Calculated properties

Within r2SCAN+rVV10 with HSE06 band edges, the Cmcm YGe3(010)/Fm-3m LiF(100) contact (remark: this method failed a lab check: a barrier's change between two metals on one substrate) is found to have an n-type Schottky barrier of 3.23 eV and a p-type Schottky barrier of 8.62 eV.
In the lab, Mg on GaAs shows a Schottky barrier for electrons of 0.66 eV (n-type, C-V) and a Schottky barrier for holes of 0.72 eV (single crystal, (110) face, 300 K, p-type, chemically etched surface, I-V). Mg on top of GaAs(100) was studied in r2SCAN with HSE06 band edges (remark: this method failed a lab check: a barrier's change between two contacts on one III–V crystal; this method failed a lab check: a barrier's change between two nitrides or other such compounds on Si or Ge), where its n-type Schottky barrier equals 0.353 eV and its p-type Schottky barrier equals 0.872 eV.
Within r2SCAN+rVV10 with HSE06 band edges, the P6/mmm AlB2(10-12)/P42/mnm SnO2(110) contact, coincidence cell 2 (remark: this method failed a lab check: a barrier's change between two metals on one substrate) is found to have an n-type Schottky barrier of -0.705 eV and a p-type Schottky barrier of 3.56 eV.
As measured, Al on GaN has a Schottky barrier for electrons of 0.8 eV (chemically cleaned, air-exposed surface, SXPS) and a Schottky barrier for holes of 2.5 eV (chemically cleaned, air-exposed surface, SXPS). Within r2SCAN+rVV10 with HSE06 band edges, the Fm-3m Al(110)/P63mc GaN(11-20) contact, coincidence cell 2 (remark: this method failed a lab check: a barrier's change between two metals on one substrate) is found to have an n-type Schottky barrier of 0.980 eV and a p-type Schottky barrier of 2.22 eV.